Calculated properties

- VAgAl2 (P4/mmm), (110) surface, 3.9 Å film: r2SCAN+D3(BJ)-ATM density of electronic states g(E) within roughly 0.2 eV on either side of the Fermi level 0.305 states/eV per atom